Compound; Symmetry; Case; Theory; Remark; Result; experiment
Y5In3O12; P1, #1; -; r2SCAN+D3(BJ); -; effective mass of electrons 0.43 m₀; -
barium silicide(11-20); P6/mmm, #191; 4.1 Å film; PBEsol; -; E_vac − E_F 3.29 eV; -
TaPbS2; P6_3/mmc, #194; neutral lead vacancy defect, 32-atom cell, from the pure elements; PBE; doubtful: it includes the strain energy of another functional's geometry; defect formation energy 0.37 eV; -
AlBP2; P-4m2; -; SevenNet-l3i5+D3(BJ) (machine-learned potential); -; frequency of the highest optical mode at Γ in the computed cell 766.6 1/cm; -
face-centered cubic gold(111); -; 11.7 Å film; PET-OMAD-S (machine-learned potential); -; surface energy γ 0.96 J/m2; Au (Fm-3m): mean surface energy 1.35 J/m²
skippenite (Bi2Se2Te); R-3m, #166; two-dimensional crystal, 1 layer; r2SCAN+D3(BJ); -; heat of formation -0.29 eV atom⁻¹; -
trilithium arsenide(110); Fm-3m, #225; 10.8 Å film; HSE03; -; computed bandgap energy 1.44 eV; -
InGaZnO4; R3m; (11-20) surface, 4.9 Å film; HSE06+D3(BJ); doubtful: the cells may differ in a second way, such as a distortion that only some of them made, so their differences needn't come from the stated change; ionization energy 6.75 eV; -